Computed values

a 6-layer stack of H-MoTe2 in AbA BcB AbA BcB AbA BcB stacking, sites lettered from the bottom, anions in capitals / rev-vdW-DF2 with spin-orbit coupling (remark: not checked against measurements) / E$_{VBM}$(K) − E$_{vac}$ (top side) -4.945 eV / contribution of layer 1 from the bottom to the valence band maximum 0.00 % / contribution of layer 2 from the bottom to the valence band maximum 22 % / contribution of layer 3 from the bottom to the valence band maximum 2 % / contribution of layer 4 from the bottom to the valence band maximum 45 % / contribution of layer 5 from the bottom to the valence band maximum 2 %
GaN(0001) slab with its topmost Ga atoms present as 75% Ga–NH$_{2}$ and 25% Ga–NH$_{3}$, band of the scissor of NH2 bonded to Ga (mixed with the antisymmetric deformation of NH3 bonded to Ga; the 2nd highest in wavenumber of 4 such; 3 modes per cell), 1.0 nm² surface cell / r2SCAN+rVV10 (remark: not checked against measurements; the slab has an unscreened polarization field) / IR band intensity per simulation cell (electric field along the surface normal) 2.5 km/mol
isolated slab with 8 metal-atom layers built from bulk P21/c HfO$_{2}$ in the (011) orientation, with 3 adsorbed HF per face in a 37 Å² surface unit cell / r2SCAN+rVV10 (remark: not checked against measurements) / surface energy σ (mean of both faces, relative to the crystal and free HF at 0 K) -0.85 J m-2 / relative energy ΔE taking the bulk m-phase (P21/c) and isolated HF at 0 K as zero -247.9 meV per cation / binding energy per adsorbed HF relative to the pristine film (negative for favorable binding) -2.199 eV
H replacing O in the TaN(001) / a-HfO$_{2}$ / TaN(001) stack with 4.8 O atoms per nm² in excess, site coordinated to 2 Hf and 1 Ta, 1.9 Å from the electrode's surface plane at interface 1, 8.0×10¹³ cm⁻² / PBEsol (remark: one site in one model; the defect moves or rebonds away from this site; not checked against measurements) / E$_{form}$ (E$_{F}$ = electrode Fermi level, μ referenced to molecular H$_{2}$ and O$_{2}$) 3.67 eV
gas-phase reaction Zr(MeCp)(OiPr)3 → Zr(MeCp)H(OiPr)2 + Me2CO / transition-state theory on r2SCAN-D4//ωB97M-V (remark: not checked against measurements; the saddle lies below the separated products) / lg(k∞/s⁻¹) at T = 200 °C -8.4 / lg(k∞/s⁻¹) at T = 300 °C -4.8 / lg(k∞/s⁻¹) at T = 400 °C -2.2
quartz (SiO$_{2}$) in P3$_{2}$21, point defect Ga$_{Si}$, charge 0, spin 1/2, about C1 symmetry, nucleus: O with 1 Si at 1.60 Å and 1 Ga at 1.77 Å, 2.79 Å from the atom with the most spin / HSE06 (remark: HSE06, which gave the structure, may spread the hole too far) / ¹⁷O principal hyperfine coupling constant (smallest in magnitude) -0.87 MHz / intermediate-magnitude principal value of the ¹⁷O hyperfine tensor -0.99 MHz / largest-magnitude principal value of the ¹⁷O hyperfine tensor -23.8 MHz / core spin-polarisation contribution to A$_{iso}$(¹⁷O) 6.05 MHz
the gas-phase dissociative electron attachment e⁻ + BH2(NMe3) → BH2⁻ + NMe3 / ωB97M-V//ωB97X-D3(BJ) (remark: not checked against measurements; a ground state's spin is unsure) / thermochemical threshold at 0 K 1.39 eV
gaseous TaOI2, name: diiodooxotantalum / ωB97M-V//ωB97X-D3(BJ) (remark: a ground state's spin is unsure) / Ta 5d character of the excess-electron orbital in the relaxed anion 80 % / I 5p character of the excess-electron orbital in the relaxed anion 16 % / proportion of the additional electron's orbital in the relaxed negative ion not described by the free atoms' occupied shells 4 % / root-mean-square radius of the excess electron's orbital at the optimized anion geometry 1.8 Å
gas-phase dissociation V(O)Me2 → V(O)Me + CH3 / B2GP-PLYP-D3(BJ)//ωB97X-D3(BJ) (remark: not checked against measurements) / 0 K bond dissociation energy 2.63 eV
F on O's site in amorphous In-Ga-Zn oxide (In:Ga:Zn = 3:2:1), at an O site originally bonded to Ga at 1.91 Å, In at 2.17 Å, In at 2.21 Å, Zn at 2.24 Å / HISS (remark: a learned potential made the glass; not checked against measurements; one site in one model) / (-/+) CTL below the CBM -0.68 eV
(100) HfF$_{4}$ with one additional HfF$_{4}$ unit, reaction Hf* + 4 F* + 2 Sn(acac)2(g) → HfF2(acac)2(g) + 2 SnF(acac)(g) at the added Hf atom (originally bonded to 6 F), 1.52 nm² supercell / RPBE//r2SCAN+rVV10 (remark: r2SCAN+rVV10 missed its lab check on which materials etch) / overall reaction energy per atom removed -1.07 eV
F dopant on the O sublattice at the (100)-plane 180° domain wall in tetragonal PbTiO$_{3}$, a and b fixed to the SrTiO$_{3}$ lattice, q = +1, defect site (0.5, 0, 0.5) in the paraelectric reference cell, 65 Å² of wall per defect / r2SCAN+rVV10 (remark: not checked against measurements; uncorrected for its images' field, which can attract the wall) / binding energy between defect and domain wall, E$_{b}$ > 0 for attraction 0.091 eV / defect energy offset between the two domains, magnitude 0.001 eV
reaction TiBr$_{4}$(g) + Si$_{2}$H$_{6}$(g) → Ti(SiH$_{3}$)Br$_{3}$(g) + SiH$_{3}$Br(g) / PBE0-D3(BJ)//ωB97X-D3(BJ) (remark: not checked against measurements) / Δ‡H at 298 K (singlet PES, referenced to separated reactants) 145.0 kJ/mol
one additional O atom incorporated in an amorphous Ti$_{42}$Si$_{8}$N$_{50}$ matrix, in one cell, at the highest saddle of the easiest endless path, with nearby atoms Si 1.72, Ti 2.15, Ti 2.19, Ti 2.71 Å away / r²SCAN (remark: a learned potential made the glass) / O Bader charge -1.43 e / partial atomic volume Ω_O (rough estimate) -5.5 Å^3 / maximum host-atom displacement (N atom) 0.75 Å
polar Pca2₁ Hf$_{0.5}$Zr$_{0.5}$O$_{2}$ containing Y on 12.5% of cation sites together with compensating O-site vacancies on 3.12% of O sites, (001) film, 0% biaxial strain, one Hf$_{14}$Zr$_{14}$Y$_{4}$O$_{62}$ SQS / r2SCAN+rVV10 / volume per cation site 34.21 Å^3 / mean displacement of the anions along the polar axis from the cubic fluorite positions 0.237 Å / average in-plane normal stress, (σ$_{1}$ + σ$_{2}$)/2, tension positive 0.0 GPa
Ti-doped tetragonal Hf$_{0.5}$Zr$_{0.5}$O$_{2}$ (P42/nmc) with 12.5% of the cation sites substituted, zero pressure, one Hf$_{14}$Zr$_{14}$Ti$_{4}$O$_{64}$ SQS / PBEsol (remark: the same calculation in r2SCAN+rVV10 missed its lab check; the tetragonal cell is distorted, and is tetragonal only on average) / orientationally averaged static dielectric constant, clamped cell 53.5 / smallest principal static relative permittivity, strain-clamped 20.7 / intermediate principal static dielectric constant (strain-clamped) 51.3 / highest principal component of the static clamped-strain permittivity 88.4
Al(CH$_{3}$)$_{3}$Cl dissociation into Al(CH$_{3}$)$_{2}$Cl and CH$_{3}$ on the Al-terminated (110) surface of γ-TiAl / harmonic transition-state theory on RPBE//rev-vdW-DF2 / base-10 logarithm of the forward reaction rate constant in s⁻¹ at 200 °C 7.1 / base-10 logarithm of the forward reaction rate constant in s⁻¹ at 300 °C 8.0 / base-10 logarithm of the forward reaction rate constant in s⁻¹ at 400 °C 8.6 / log10 of the reverse rate constant in s⁻¹ at 300 °C, per site at unit coverages 4.8
layer of CH$_{3}$ adsorbed on the silicon-terminated (021) face of ZrSi$_{2}$ (indexed with c < a < b), supercell area of 0.92 nm² / r2SCAN+rVV10//rev-vdW-DF2 (remark: not checked against measurements) / average binding energy per adsorbate at 1.1 per nm², with negative meaning bound -2.79 eV / average binding energy per adsorbate at 2.2 per nm², with negative meaning bound -2.74 eV / average binding energy per adsorbate at 3.3 per nm², with negative meaning bound -2.64 eV / average binding energy per adsorbate at 5.5 per nm², with negative meaning bound -2.41 eV / average binding energy per adsorbate at 6.6 per nm², with negative meaning bound -2.31 eV / average binding energy per adsorbate at 7.6 per nm², with negative meaning bound -2.16 eV
hydroxylated m-ZrO$_{2}$($\bar{1}$11), bridging OH coverage 4.5 nm⁻², reaction [C4H9S]* + Ru(tmm)(CO)3 → [C4H9S]Ru(tmm)(CO)2* + CO (Ru(tmm)(CO)3 = tricarbonyl(trimethylenemethane)ruthenium) at a full inhibitor layer of butanethiol (bound by BuSH + OH* → C4H9S* + H2O; 3.0 per nm²), less one molecule per cell,, surface cell area 1.33 nm² / r2SCAN+rVV10 (remark: an unconfirmed saddle) / Bader charge of the reacting S atom at the transition state -0.52 e / Bader charge of the reacting Ru atom at the transition state 0.89 e / Bader charge of the reacting C atom at the transition state 1.06 e
OH-terminated amorphous InGaZnO$_{4}$ (6.9 OH nm⁻²), Si atom (in C6H18N3Si; bonded to 3 N, and to O of the surface) of reacted SiH(NMe2)3 (split into C6H18N3Si (on O) and H (on Ga)), adsorbed at a surface density of 0.86 × 10¹⁴ per cm² / r2SCAN ΔSCF on r2SCAN+rVV10 geometries (remark: its lab check passed, but had no case like this; one small patch, and a learned potential made the glass; the surface is metastable, as it has a lower form; other products may be lower) / Si 2p3/2 core-level binding energy (CLBE, from the surface's pre-adsorption vacuum level, aligned to one measured peak) 106.41 eV
SiCl + F channel of gas-phase SiFCl dissociation / r2SCAN-D4//ωB97X-D3(BJ) (remark: not checked against measurements) / 0 K bond dissociation energy 6.24 eV
NH$_{2}$/NH-terminated amorphous Si$_{3}$N$_{4}$ (4.3 NH$_{2}$/nm², 4.3 NH/nm²), HfI4 adsorbed on a full inhibitor layer of acetic acid (bound by AcOH + NH2* → C2H3O2* + NH3; 4.3 per nm²), less one molecule per cell,, surface cell area 1.16 nm² / transition-state theory on HSE06-D3(BJ)//r2SCAN+rVV10 (remark: not checked against measurements; one patch of a glass that a learned potential made; the slab has a lower form; with estimated vibrations) / Arrhenius desorption activation energy of the intact molecule at 250 °C 2.28 eV / log10 of the molecular desorption rate constant in s⁻¹ at 150 °C -8.5 / log10 of the molecular desorption rate constant in s⁻¹ at 250 °C -3.3 / log10 of the molecular desorption rate constant in s⁻¹ at 350 °C 0.2
gas-phase dissociative ionization e⁻ + AlCl(OEt) → AlCl⁺ + OEt + 2 e⁻ / B2GP-PLYP-D3(BJ)//ωB97X-D3(BJ) (remark: not checked against measurements; a structure keeps a stray imaginary mode) / thermochemical threshold at 0 K 12.01 eV
amorphous In$_{2}$O$_{3}$ (a-In$_{2}$O$_{3}$), In atom (bonded to 6 O at 2.06 to 2.38 Å), quenched structure 3, no defects / HSE06 on r2SCAN geometries (remark: such values missed their lab check, which had only other elements; a learned potential made the glass) / indium-115 quadrupolar coupling C_Q 286 MHz